Calculations on an O atom (bonded to 2 Ga; to 2 Ga and 1 Zn without the defect; 1.91 Å from the defect) at interstitial H (charge +1; as a hydroxyl; nearest metals Ga at 2.5 Å, Ga at 2.7 Å, In at 2.8 Å, Ga at 3.3 Å and Ga at 3.9 Å) in amorphous InGaZnO4 of low density (4.75 g/cm³) with r2SCAN meta-GGA (remark: not checked against measurements; a learned potential made the glass; includes a lasting rearrangement of the glass; without the cell's charged background, about 0.2 eV higher per unit of positive charge; with the core hole its sign may differ) yield an initial-state O 1s core-level shift (CLS) from the mean O binding energy in the defect-free film of -0.11 eV and an initial-state O 1s core-level shift (CLS) from the same atom's binding energy in the pristine structure of -0.34 eV.